DFT results

Q: What does vdW-DF-cx give for trigonal ordered Mg0.5Cd0.5S0.5Se0.5 (space group P3m1)?
A: The lowest optical phonon at the zone centre (negative if imaginary) is 63.56 cm⁻¹.

Task: estimate the GGA-PBEsol result for trigonal HgTiCO (space group P3m1).
Answer: lowest optical phonon at the zone centre (negative if imaginary) -43.84 cm⁻¹

Task: estimate the MACE-MPA-0 (machine-learned potential) result for HfSi2N3 (space group I4/mmm).
Answer: lowest optical phonon at the zone centre (negative if imaginary) -389.8 cm⁻¹

Task: estimate the PET-MAD-S 1.6 (machine-learned potential) result for tetragonal MgGePb2N4 (space group I-4).
Answer: lowest optical phonon at the zone centre (negative if imaginary) 91.35 cm⁻¹

Q: What does GGA-PBE give for a sheet of ScTeCl?
A: The lowest optical phonon at the zone centre (negative if imaginary) is 118.0 cm⁻¹.

Task: estimate the rigid-ion Morse (force field) result for fluorite-type SnO2 (space group Fm-3m) (on the lattice of ZrO2).
Answer: lowest optical phonon at the zone centre (negative if imaginary) 258.0 cm⁻¹

Task: estimate the PET-OMAD-S (machine-learned potential) result for alpha-titanium (space group P6_3/mmc) (+1.5% strain along the [1-100] axis, no transverse cell relaxation).
Answer: lowest optical phonon at the zone centre (negative if imaginary) 82.58 cm⁻¹

Q: What does PET-OMat-S (machine-learned potential) give for orthorhombic ZrPdGe2 (space group Pmc2_1)?
A: The lowest optical phonon at the zone centre (negative if imaginary) is 50.24 cm⁻¹.

Q: What does GFN1-xTB (tight binding) give for InGaAlP3 (space group P3m1) (-1.5% uniaxial strain along [1-100])?
A: The lowest optical phonon at the zone centre (negative if imaginary) is 49.32 cm⁻¹.

Q: What does PW91 give for a 2D sheet of carbon (uniaxial ΔL/L_0 = +1% along the in-plane direction orthogonal to a shortest lattice vector)?
A: The lowest optical phonon at the zone centre (negative if imaginary) is 814.9 cm⁻¹.

Task: estimate the GGA-PBEsol result for rhombohedral ordered ZnSe0.5Te0.5 (space group R3m) ((0001) in-plane biaxial strain of +1.5%).
Answer: lowest optical phonon at the zone centre (negative if imaginary) 44.54 cm⁻¹

Task: estimate the GGA-PBE result for tetragonal YInN2 (space group P4/nmm).
Answer: lowest optical phonon at the zone centre (negative if imaginary) 90.65 cm⁻¹

Q: What does PET-OMat-S (machine-learned potential) give for hexagonal carbon dioxide (space group P6_222)?
A: The lowest optical phonon at the zone centre (negative if imaginary) is -245.0 cm⁻¹.

Q: What does vdW-DF-cx give for AlB2-type hafnium diboride?
A: The lowest optical phonon at the zone centre (negative if imaginary) is 446.7 cm⁻¹.

Q: What does SevenNet-l3i5 (machine-learned potential) give for orthorhombic bismuth orthoniobate (space group Cmmm)?
A: The lowest optical phonon at the zone centre (negative if imaginary) is -153.5 cm⁻¹.

Q: What does rev-vdW-DF2 give for hexagonal ordered W0.5Mo0.5SSe (space group P-6m2) ((0001) in-plane biaxial strain of +1.2%)?
A: The lowest optical phonon at the zone centre (negative if imaginary) is 25.59 cm⁻¹.